Computed values

Formula & System & Functional & Remark & Hole optical mass [m₀] & ω_p (unscreened) [eV] \\
\hline
Si3Ge:In (P-4m2, [In] = 1.9×10²⁰ cm⁻³, 0.521% of Si sites) & ordered alloy, periodic array of neutral dopants, site beside 2 Si and 2 Ge, at the undoped r2SCAN lattice, site symmetry mm2, no spin-orbit coupling & r2SCAN & the same calculation in HSE06 missed its lab check; another form is close in energy, and other methods may prefer it; the mass is rough, as the band is strongly mixed & 0.340 & 0.874 \\
c-Si (Fd-3m) at a substitutional In doping level of 3.9×10²⁰ cm⁻³ (atomic fraction 0.781%) & periodic array of neutral dopants, at the undoped r2SCAN lattice, no spin-orbit coupling & HSE06 on r2SCAN geometries & this method missed its lab check; the mass is rough, as the band is strongly mixed & 0.394 & 1.16 \\
InAlP2:Zn (P-4m2, 12.5% of Al sites, [Zn] = 1.4×10²¹ cm⁻³) & ordered alloy, periodic array of neutral dopants, at the undoped r2SCAN lattice, no spin-orbit coupling & LAK on r2SCAN geometries & the same calculation in HSE06 missed its lab check & 0.715 & 1.62 \\